Task: estimate the PBEsol result for Ca3Ni2Ga3 in P21/m, monoclinic.
Answer: electronic density of states near the Fermi level (within about 0.4 eV) 0.625 states/eV per atom

Q: What does HSE06 give for Fe substituting for Al (next to 4 Rh and 4 Ru) in Ru2Rh3CoAl6 in Fmmm (1 in 12)?
A: The electronic density of states near the Fermi level (within about 0.4 eV) is 0.229 states/eV per atom, the spin polarization near the Fermi level is -6.86 %, the net magnetic moment of the simulation cell (spin only) is 5.808 Bohr magnetons and the largest local magnetic moment (spin contribution) is 3.630 Bohr magnetons.

Task: estimate the HSE06 result for Sn3Sb2As in I4/mmm, tetragonal.
Answer: electronic density of states near the Fermi level (within about 0.4 eV) 0.386 states/eV per atom

Q: What does r2SCAN give for V5RhPt4 in P4/mmm, tetragonal?
A: The electronic density of states near the Fermi level (within about 0.4 eV) is 0.797 states/eV per atom.

Q: What does r2SCAN give for TiCo3 in P63/mmc (remark: doubtful)?
A: The electronic density of states near the Fermi level (within about 0.4 eV) is 0.815 states/eV per atom, the spin polarization near the Fermi level is -83.00 % and the largest local magnetic moment (spin contribution) is 1.357 Bohr magnetons.

Task: estimate the vdW-DF result for V2GaC in P63/mmc.
Answer: electronic density of states near the Fermi level (within about 0.4 eV) 0.591 states/eV per atom

Q: What does HSE06+D3(BJ) give for Zr2TaS5Te in Cm, monoclinic?
A: The electronic density of states near the Fermi level (within about 0.4 eV) is 0.295 states/eV per atom.

Task: estimate the r2SCAN result for Pt substituting for Mn in MnAl6 in Cmcm (1 in 6).
Answer: electronic density of states near the Fermi level (within about 0.4 eV) 0.290 states/eV per atom

Task: estimate the HISS result for La3Ru2 in R-3c.
Answer: electronic density of states near the Fermi level (within about 0.4 eV) 0.414 states/eV per atom

Q: What does HSE06 give for a neutral Al-on-Sb antisite (AlSb) in Zr4AlC2Sb in P-6m2, hexagonal (calculated in a cell of 32 atoms)?
A: The electronic density of states near the Fermi level (within about 0.4 eV) is 0.300 states/eV per atom.

Task: estimate the vdW-DF-cx result for a N atom occupying a C lattice site (NC) (site 5 of 5) in WTi2Si2C5 in R3m, rhombohedral (N doping level: 5%) (remark: doubtful: a reported test of magnetic order or of stability may not show what is said of it).
Answer: electronic density of states near the Fermi level (within about 0.4 eV) 0.210 states/eV per atom

Task: estimate the HSE03 result for Pd20Ag3Au in I4/mmm.
Answer: electronic density of states near the Fermi level (within about 0.4 eV) 1.042 states/eV per atom

Q: What does r2SCAN give for Ru6Ta5MoNi4 in Fmm2, orthorhombic?
A: The electronic density of states near the Fermi level (within about 0.4 eV) is 0.970 states/eV per atom and the energy of mixing ΔE_mix (reference states: Ru3Mo3Ni2 and Ru3Ta3Ni2, both in space group P4mm) is -22.23 meV/atom.

Task: estimate the SG4 result for Ta2Nb4C3N3 in P-3m1.
Answer: electronic density of states near the Fermi level (within about 0.4 eV) 0.325 states/eV per atom

Task: estimate the r2SCAN result for a neutral Fe-on-Co antisite (FeCo) (14-fold site) in FeCoAl in P3m1, trigonal (calculated in a cell of 36 atoms).
Answer: electronic density of states near the Fermi level (within about 0.4 eV) 0.646 states/eV per atom, spin polarization near the Fermi level -39.95 %, net magnetic moment of the simulation cell (spin only) 40.69 Bohr magnetons and largest local magnetic moment (spin contribution) 2.835 Bohr magnetons

Q: What does HSEsol give for a neutral Y vacancy defect (VY) in YAu2GaAl in P4/nmm, tetragonal (calculated in a cell of 30 atoms)?
A: The electronic density of states near the Fermi level (within about 0.4 eV) is 0.363 states/eV per atom.

Q: What does rev-vdW-DF2 give for AgPdZnSi2 in C2?
A: The electronic density of states near the Fermi level (within about 0.4 eV) is 0.270 states/eV per atom.

Task: estimate the HSE06 result for La14InAl in P4/mmm, tetragonal.
Answer: electronic density of states near the Fermi level (within about 0.4 eV) 1.070 states/eV per atom

Q: What does PBEsol give for Ga substituting for Sn in Ba3Rh4Sn4 in I-42m (1 in 12)?
A: The electronic density of states near the Fermi level (within about 0.4 eV) is 0.581 states/eV per atom.

Q: What does PBEsol give for InGa2B2Sb5 in Cm?
A: The electronic density of states near the Fermi level (within about 0.4 eV) is 0.145 states/eV per atom.

Task: estimate the r2SCAN+rVV10+SOC result for a Se atom occupying a W lattice site (SeW) in orthorhombic WP2 (1 of 12 replaced).
Answer: electronic density of states near the Fermi level (within about 0.4 eV) 0.173 states/eV per atom

Task: estimate the r2SCAN result for MnFe3Co3 in Fmm2, orthorhombic.
Answer: electronic density of states near the Fermi level (within about 0.4 eV) 0.568 states/eV per atom, spin polarization near the Fermi level -43.59 % and largest local magnetic moment (spin contribution) 3.319 Bohr magnetons

Task: estimate the r2SCAN+SOC result for Pt5Ni3Cu8 in C2/m.
Answer: electronic density of states near the Fermi level (within about 0.4 eV) 0.706 states/eV per atom

Task: estimate the rVV10 result for a Sn atom occupying a Zr lattice site (SnZr) (site 1 of 2) in Hf3Zr2Se6Te4 in P3m1, trigonal (1 of 6 replaced).
Answer: electronic density of states near the Fermi level (within about 0.4 eV) 0.257 states/eV per atom

Q: What does PBEsol give for a Nb atom occupying a Ti lattice site (NbTi) in Ti2OF5 in Imm2, orthorhombic (1 of 8 replaced)?
A: The electronic density of states near the Fermi level (within about 0.4 eV) is 0.477 states/eV per atom, the spin polarization near the Fermi level is 57.07 %, the net magnetic moment of the simulation cell (spin only) is 4.831 Bohr magnetons and the largest local magnetic moment (spin contribution) is 0.555 Bohr magnetons.

Task: estimate the optPBE-vdW result for a Cd atom occupying a Zn lattice site (CdZn) (12-fold site) in BaZn6Si2 in P4/mmm, tetragonal (1 of 24 replaced).
Answer: electronic density of states near the Fermi level (within about 0.4 eV) 0.282 states/eV per atom

Task: estimate the HSE06 result for YSc2Pd4In in R-3m, rhombohedral.
Answer: electronic density of states near the Fermi level (within about 0.4 eV) 0.464 states/eV per atom

Q: What does PBEsol give for Sc substituting for Zr in Hf3Zr3In in P63/m (1 in 12)?
A: The electronic density of states near the Fermi level (within about 0.4 eV) is 1.050 states/eV per atom.

Task: estimate the HISS result for neutral interstitial O (O(i)) in MgAuSe2O6 in P-1, triclinic (calculated in a cell of 30 atoms) (remark: doubtful: the average over energy may be far from the value at the Fermi level itself, and can even change the other way).
Answer: electronic density of states near the Fermi level (within about 0.4 eV) 0.091 states/eV per atom

Q: What does HISS give for Zr3CN in R3m, rhombohedral (remark: doubtful: the average over energy may be far from the value at the Fermi level itself, and can even change the other way)?
A: The electronic density of states near the Fermi level (within about 0.4 eV) is 0.416 states/eV per atom.

Q: What does PBEsol+SOC give for a neutral Cr-on-Nb antisite (CrNb) in Nb2Cr3Si in R-3m, rhombohedral (calculated in a cell of 24 atoms)?
A: The electronic density of states near the Fermi level (within about 0.4 eV) is 0.755 states/eV per atom, the net magnetic moment of the simulation cell (spin only) is 0.303 Bohr magnetons, the largest local magnetic moment (spin contribution) is 0.557 Bohr magnetons and the maximum on-site orbital magnetic moment (absolute value) is 0.007 Bohr magnetons.

Q: What does PBEsol give for NbRu3Ge2 in P4/mmm, tetragonal?
A: The electronic density of states near the Fermi level (within about 0.4 eV) is 0.581 states/eV per atom.